Simulation summary

Compound, Symmetry, System, Method, Remark, Axial hyperfine parameter b of ⁹¹Zr (defined by A∥ = a + 2b) [MHz]
monoclinic zirconium(IV) oxide, P2₁/c, "Si–Y defect pair (Si_Zr–Y_Zr), charge 0, spin 1/2, about C1 symmetry, nucleus: Zr with 7 O at 2.05 to 2.27 Å, 2.27 Å from the atom with the most spin", PBEsol on HSE06 geometries, "a lower, rearranged state exists; the isotropic part lacks core polarization", 0.29
ordered Hf₀.₅Zr₀.₅O₂, Pc, "La–Sc defect pair (La_Zr–Sc_Hf), polar orthorhombic phase, Hf and Zr in alternate (001) planes, charge -1, spin 1/2, about C1 symmetry, nucleus: Zr with 7 O at 2.03 to 2.28 Å, 2.09 Å from the atom with the most spin", HSE, this charge is never the stable one; the isotropic part lacks core polarization, -0.56